{"formula": "monoclinic Cu2SiS3", "xc": "r²SCAN", "atomic volume [Å³/atom]": 17.4}